BaCuBiTe3 (P-1) by r²SCANh → theoretical largest spacing between adjacent energy levels near the Fermi level 1.256 eV, theoretical electronic gap between occupied and empty levels 1.256 eV
HfGe5N8 (R-3m), V_N[0] defect (next to 3 Ge and 1 Hf), 28-atom cell by r2SCAN → theoretical largest spacing between adjacent energy levels near the Fermi level 1.122 eV, theoretical electronic gap between occupied and empty levels 0.000 eV
K2NiBr5 (I4mm), Te substituting for Br (5-fold site), 1 in 20 by HSE06 → theoretical largest spacing between adjacent energy levels near the Fermi level 0.595 eV, theoretical electronic gap between occupied and empty levels 0.538 eV, total magnetic moment per cell 3 μB, max. atomic spin moment ms 1.327 μB
Ca3BPO3 (P63/mmc), P_i[0] defect, 48-atom cell by PBE0-1/3 (remark: doubtful) → theoretical largest spacing between adjacent energy levels near the Fermi level 2.272 eV